Simulation summary

| Formula | Space group | Case | Functional | Remark | Dissolution energy of Li, referenced to bulk Li [eV] |
|---|---|---|---|---|---|
| V2AlC | P6_3/mmc, #194 | Li_i defect | r²SCAN | not checked against measurements | 2.73 |